a free-standing (011) film of 5 cation layers cut from antipolar orthorhombic (Pbca) HfO2, indexed on a 10.0 × 5.2 × 5.0 Å cell, bare by r2SCAN+rVV10 (remark: not checked against measurements; it may have no barrier to the lower form; only metastable) => polar displacement of the cations relative to the anions in the film's middle (in-plane magnitude) 0.052 Å, polar displacement of the cations relative to the anions in the film's middle (out-of-plane magnitude) 0.000 Å